formula & case & functional & remark & Gibbs energy of the intermediate relative to the separated reactants (adduct, 25 °C) [kJ/mol] \\
\hline
Si–N bond cleavage in the silicon nitride cluster model Si(NHSiH$_3$)$_3$-NH$_2$ by two HF molecules in aqueous solution & 3 further explicit waters, etchant at 1 mol/L, its parts already together, associative path & LC-ωPBE-D3(BJ)/SMD//B3LYP-D4 & this method missed its lab check & -39.0 \\
Si-Si bond of SiF-Si at a corner of an H-terminated ten-atom silicon cluster (a (111) surface model), oxidized by H$_2$O$_2$ in the presence of HF in water & 3 further explicit waters, etchant at 1 mol/L, its parts already together, multistep oxidation & LC-ωPBE-D3(BJ)/SMD//B3LYP-D4 & this method missed its lab check; a structure keeps a stray imaginary mode & 80.8 \\